First-principles data

Q: What does N12 give for Sc<sub>5</sub>AgS<sub>8</sub> in F-43m?
A: The formation energy per atom is -1.56 eV/atom.

Q: What does HSEsol give for Ir<sub>2</sub>MnTe<sub>6</sub> in C2/m?
A: The largest on-site spin moment is 4.171 μ_B.